Computed values

At the HSE06@PBE level, a nanosheet of tetragonal LiOH in P4/nmm, tetragonal (3-layer) shows an ionisation energy of 6.36 eV.

According to PET-OMAD-S+D3(BJ) (machine-learned potential), a neutral Hg monovacancy (V_Hg) in orthorhombic HgO (supercell size: 32 atoms, chemical potential limit: Hg-rich) has a defect formation enthalpy ΔHf of 2.43 eV.

At the PBE+D3(BJ) level, a sheet of TaSn2S5Se in Cm (2 layers) shows a density of states within about 0.2 eV of the Fermi energy of 0.202 states/eV per atom.

According to LDA, a (100)-cut slab of RuWO₄ (~10 Å thick ({110} of the parent tetragonal lattice)) has a WF of 5.88 eV.

At the PBEsol level, a substitutional Ag impurity at the Pb site (Ag_Pb) in β-PbF₂ (1 of 8 replaced) shows a net spin magnetisation per cell of 0.954 μ_B and a largest local spin magnetic moment μ_spin of 0.234 μ_B.

At the revTPSS level, trigonal ordered W₀.₅Mo₀.₅STe in P3m1, trigonal shows a calculated E_gap (HOMO-LUMO) of 0.198 eV.

At the PET-OMAD-S (machine-learned potential) level, monoclinic ordered Cd₀.₂₅Mg₀.₇₅Te in Pm, monoclinic shows a volume of 33.6 A^3/atom.

According to HSE06@PBE, a nanosheet of Si₂Ge₂H (Cl substituted for the outermost H atoms) has a calculated minimum vertical band gap of 1.313 eV.

According to PBE, a (101̄0)-cut slab of ZnO (≈11 Å thick, Zn → Cd substitution at the outermost Zn sites) has an electron affinity (EA) of 4.63 eV.

According to PBE, the (112̄0) facet of trigonal Sn₂GeSTe₂ in P3m1, trigonal (thickness t = 4.2 Å) has an electron affinity (EA) of 3.70 eV.

According to PBE, a substitutional Si impurity at the Ga site (Si_Ga) in CuAu-ordered GaCuSe₂ (1 of 8 replaced) (remark: doubtful: it includes the strain energy of another functional's geometry) has a substitutional energy of 1.57 eV.

According to PBEsol, a neutral N vacancy (4-fold site) in BiTaN2S in P-6m2 (30-atom cell) has a density of states within about 0.4 eV of the Fermi energy of 0.241 states/eV per atom.

At the r2SCAN+rVV10 level, a neutral W monovacancy (V_W) (next to 6 Te) in hexagonal WSTe in P6̄m2, hexagonal (calculated in a cell of 36 atoms) (remark: doubtful) shows a net spin magnetisation per cell of 0.345 μ_B and a largest local spin magnetic moment μ_spin of 0.032 μ_B.

At the LDA level, Hf4N3 in Fmmm shows a density of states within about 0.4 eV of the Fermi energy of 0.453 states/eV per atom.

At the PBE level, a substitutional Cu impurity at the Ni site (Cu_Ni) in rhombohedral NiCoC₂O₆ in R3̄, rhombohedral (1 of 4 replaced) (remark: doubtful: the moment doesn't fit the electron count, so bands are partly filled on this k-mesh) shows a net spin magnetisation per cell of 6.17 μ_B and a largest local spin magnetic moment μ_spin of 2.602 μ_B.

At the SevenNet-l3i5 (machine-learned potential) level, a neutral Mg-on-Ti antisite in a sheet of MgTiO3 (30-atom cell, from the pure elements) (remark: doubtful) shows a defect formation enthalpy ΔHf of 6.25 eV.

According to r2SCAN, the (11-20) surface of Li5In4 in P-3m1 (7.1 Å film) has a density of states within about 0.2 eV of the Fermi energy of 0.352 states/eV per atom.

At the r2SCAN level, a substitutional Fe impurity at the Al site (Fe_Al) in cubic ordered Al₀.₂₅In₀.₇₅N in P4̄3m, cubic (1 of 4 replaced) shows a substitutional energy of 3.25 eV.

At the PBE level, hexagonal ordered Sn₀.₅Ge₀.₅ in P6₃mc, hexagonal shows an a-axis length of 4.385 Å, a cell length c of 7.198 Å, a density of 5.301 g/cm³, a nearest-neighbor distance averaged over all atoms of 2.687 Å and an average distance d_avg from Sn to the 4 nearest atoms of 2.690 Å.

At the optB88-vdW level, a nanosheet of PtZrHfS₆ shows an electron affinity (EA) of 5.20 eV.

According to r2SCAN, a neutral Si vacancy in hexagonal Ta5Si3 in P63/mcm (32-atom cell, Ta-rich) has a defect formation enthalpy ΔHf of 2.10 eV.

According to PBE, a (11-20) film of TaN (about 7 Å thick) has a density of states within about 0.2 eV of the Fermi energy of 0.522 states/eV per atom.

According to rev-vdW-DF2, a sheet of W3S4Se2 in Cm (1 layer) (remark: doubtful) has an ionisation energy of 5.45 eV.

At the HSE06 level, a nanosheet of monoclinic ThTe₂I₂ in C2/m, monoclinic (layer number N = 1) shows an ionisation energy of 5.99 eV.